Calculated properties

r2SCAN meta-GGA gives VO [C2/m] a ΔHf of -2.23 eV per atom. When VO (face-centred cubic, Fm-3m) is measured, the formation enthalpy is -2.238 eV/atom (298 K).